Computed values

thiogallate-type CdAl2S4 / r²SCAN / optical permittivity ε_opt: 4.64 / frequency of the lowest-lying optic mode at the zone centre: 90 1/cm / highest Γ-point phonon frequency including LO–TO splitting: 502 1/cm / mean polar phonon frequency: 156 1/cm
F4 K2 Mg1 (I4/mmm, tetragonal) / r²SCAN / optical permittivity ε_opt: 1.96 / min. optical phonon freq.: 117 1/cm / highest Γ-point phonon frequency including LO–TO splitting: 552 1/cm / dielectric factor 1/ε∞ − 1/ε0 in the Fröhlich coupling: 0.341
ordered Rb0.5Na0.5TaO3 (Pmm2, orthorhombic) / r²SCAN / optical permittivity ε_opt: 4.75 / min. optical phonon freq.: 49 1/cm / highest Γ-point phonon frequency including LO–TO splitting: 897 1/cm / frequency of Na vibrating in phase with its periodic images: 122 1/cm
CsTaB2O6 (Pmn21) / r²SCAN / optical permittivity ε_opt: 3.21 / frequency of the lowest-lying optic mode at the zone centre: 14 1/cm / highest Γ-point phonon frequency including LO–TO splitting: 1533 1/cm / mean polar phonon frequency: 119 1/cm / ε_ionic: 10.9
Pb1 S1 (Pnma, orthorhombic) / r²SCAN / optical permittivity ε_opt: 11.55; vs expt.: Pb1 S1 (Fm-3m): electronic permittivity 17 (298 K)
Ca3In2N4 (C2/c) / r²SCAN / optical permittivity ε_opt: 6.47 / frequency of the lowest-lying optic mode at the zone centre: 56 1/cm / highest Γ-point phonon frequency including LO–TO splitting: 652 1/cm / mean polar phonon frequency: 129 1/cm
Hg1 O3 Ti1 (R3c, rhombohedral) / r²SCAN / optical permittivity ε_opt: 7.00 / frequency of the lowest-lying optic mode at the zone centre: 65 1/cm / highest Γ-point phonon frequency including LO–TO splitting: 768 1/cm / mean polar phonon frequency: 142 1/cm
BaAg2MgV2O8 (P-3) / r²SCAN / optical permittivity ε_opt: 4.21 / frequency of the lowest-lying optic mode at the zone centre: 51 1/cm / highest Γ-point phonon frequency including LO–TO splitting: 930 1/cm